Calculated properties

Fe3Zn3As4 (Pmm2) was studied in r2SCAN+rVV10, where its volume equals 16.9 Å³/atom. Within DFT (r2SCAN), NiPt (R-3m) is found to have a volume of 13.4 Å³/atom. Within DFT (r2SCAN), Pt3Ge5 (Pmn21) is found to have a volume of 18.1 Å³/atom. Within r2SCAN+rVV10, SnOS (P2_1/c) is found to have a volume of 17.8 Å³/atom.